| Crystal | Space group | Theory | Volume-normalized absorption cross section of a small nanosphere in water (400–700 nm) [μm²/μm³] | Volume-normalized absorption cross section of a small nanosphere in water (700–1350 nm) [μm²/μm³] |
|---|---|---|---|---|
| Ca3Al2Ge4 | C2/m | DFT (r2SCAN) | 11 | 7.2 |
| ScHfAl | P63/mmc | DFT (r2SCAN) | 16 | 5.7 |
| LaMg2Ni9 | R-3m | DFT (r2SCAN) | 17 | 4.0 |
| Y4NiAg3 | P4/mmm | DFT (r2SCAN) | 31 | 8.2 |
| Ca2GeN2 | P42/mbc | DFT (r2SCAN) | 4.8 | 9.6 |
| La3SnN | Pm-3m | r²SCAN+rVV10 | 17 | 9.3 |
| Rh2SnP | Pmmn | DFT (r2SCAN) | 16 | 5.7 |
| Y4Ru3Pd | P4/mmm | DFT (r2SCAN) | 20 | 6.3 |